rhombohedral NaBiO₂ in R-3m was studied in PBE0@PBE, where its theoretical minimum direct energy gap equals 3.296 eV.

PtFe in P4/mmm was studied in BLYP, where its density of states within about 0.2 eV of the Fermi energy equals 0.967 states/eV per atom, its spin polarization P close to the Fermi level equals -10.73 % and its largest local magnetic moment (spin contribution) equals 2.748 Bohr magnetons. In the lab, PtFe (CuAuI type, P4/mmm) shows an ordered moment of 2.8 μB (for Fe, 300 K, ordered, moment parallel to c, neutron diffraction).